Simulation summary

1. Ge2BiSbTe5 (P1), P1 order with 33% unlike pairs: PBE density 6.263 g/cm³, mean distance to the nearest neighbour 2.865 Å, lattice constant a 7.530 Å, lattice constant b 7.698 Å, lattice constant c 11.44 Å
2. lanthanum scandate (P3m1, No. 156): PBEsol (remark: without LO-TO splitting) top optical phonon 577 cm-1
3. O6PbSr2Zr (P4/mmm, No. 123): MACE-MPA-0 (machine-learned potential) volume 15 Å³/atom
4. CdHg3Se4 (P-43m), -1% biaxial strain in the (001) plane: PET-MAD-S 1.6 (machine-learned potential) energy relative to the unstrained cell 0.578 meV/atom, mean in-plane stress, positive in tension -0.326 GPa
5. HfTiN2 (P-3m1): r2SCAN volume 11 Å³/atom
6. Co3Dy2Ge3Zn3 (P-62m, No. 189): PBE lattice constant a 7.123 Å, lattice constant c 4.065 Å
7. AsGaNi2 (Pmc21, No. 26), biaxially strained by +1% in the (001) plane: PBEsol density of states within about 0.2 eV of the Fermi level 0.363 states/eV per atom, energy relative to the unstrained cell 1.164 meV/atom, mean in-plane stress, positive in tension 1.457 GPa
8. titanium carbide (P63/mmc, No. 194): RPBE theoretical band gap 0.0 eV
9. Cu2S5Sb2 (P-3m1, No. 164): LDA (remark: doubtful) density of states within about 0.2 eV of the Fermi level 0.592 states/eV per atom
10. Ga2S2Te (I41md, No. 109): LDA (remark: doubtful) hole mass (harmonic mean over directions) 1.765 m_e
11. CuTi (P63/mmc, No. 194): PBE net moment 0.4 μB/atom
12. PrBiSe2Cl2 (P4mm): TPSS net moment 0.3 μB/atom
13. Cd2ZnTe3 (Imm2), +0.75% uniaxial strain along [001]: bond-order (force field) energy relative to the unstrained cell 0.207 meV/atom, uniaxial stress, positive in tension 0.279 GPa
14. CdMg2S4Zn (Pm, No. 6): HSE06@PBE theoretical band gap 3.2 eV
15. melilite-type Na2O7V2Zn: r2SCAN net moment 0.0 μB/atom
16. BiInNi2 (P4mm, No. 99), under 8 GPa pressure: r2SCAN density of states within about 0.2 eV of the Fermi level 0.383 states/eV per atom, mean Fermi velocity 5.760 10⁵ m/s
17. NiO6PdPt2 (Cmmm, No. 65): PBE+U net moment 0.0 μB/atom
18. Si3Sn2 (Imm2, No. 44), biaxially strained by +0.5% in the (100) plane: PBEsol volume 25 Å³/atom
19. Se2Te2WZr (P3m1, No. 156): rev-vdW-DF2 volume 25 Å³/atom
20. CuOTeY (Pmm2, No. 25): PBE volume 21 Å³/atom
21. Cr2HfN4Ti (P2/m, No. 10), sheared by +2.4% between the [100] and [010] axes: TPSS (remark: doubtful) density of states within about 0.2 eV of the Fermi level 0.243 states/eV per atom, spin polarisation near the Fermi level -77.85 %, largest spin moment on one atom 2.335 μB
22. MnNaO4Y (Pbcm, No. 57): r2SCAN net moment 0.4 μB/atom
23. FeRuTe4 (P2/m, No. 10): PBEsol energy of formation -0.3 eV/atom
24. Zr2AgC (P63/mmc), -1% biaxial strain in the (0001) plane: PET-OMat-S (machine-learned potential) energy relative to the unstrained cell 2.338 meV/atom, mean in-plane stress, positive in tension -2.179 GPa